Ti2In2N (R-3m) / r2SCAN, with independent particles / extinction coefficient k of the film at 193 nm 2.04 / thin-film refractive index (n) at λ = 193 nm 1.19
Bi₂Sc₃Te (C2/m, no. 12) / r2SCAN+rVV10, with independent particles / extinction coefficient k of the film at 193 nm 1.97 / thin-film refractive index (n) at λ = 193 nm 1.56
Au₃Pd₄Mn (I4/mmm, no. 139) / r2SCAN, with independent particles / extinction coefficient k of the film at 193 nm 1.43 / thin-film refractive index (n) at λ = 193 nm 1.32
TbTeBr (Pmmn, no. 59) / r2SCAN with the gap of HSE06, with independent particles / extinction coefficient k of the film at 193 nm 1.36 / thin-film refractive index (n) at λ = 193 nm 2.17
CdCuPr (P6̄2m, no. 189) / r2SCAN, with independent particles / extinction coefficient k of the film at 193 nm 1.70 / thin-film refractive index (n) at λ = 193 nm 0.96
spinel Cr₂HgO₄ / r2SCAN+U with the gap of HSE06, with independent particles / extinction coefficient k of the film at 193 nm 0.85 / thin-film refractive index (n) at λ = 193 nm 2.36
ZnCdSb₂ (P2₁2₁2₁, no. 19) / r2SCAN+rVV10 with the gap of HSE06, with independent particles / extinction coefficient k of the film at 193 nm 2.28 / thin-film refractive index (n) at λ = 193 nm 0.89
HfV2O6 (C2/m) / r2SCAN+U with the gap of HSE06, with independent particles / extinction coefficient k of the film at 193 nm 0.82 / thin-film refractive index (n) at λ = 193 nm 2.66